{"compound": "Sc2Cu", "space_group": "I4/mcm", "method": "DFT (PBE)", "density [g/cm³]": 4.18, "energy above competing phases [meV/atom]": 84, "cohesive energy [eV/atom]": 4.05, "states at Fermi level [per eV per atom]": 1.21}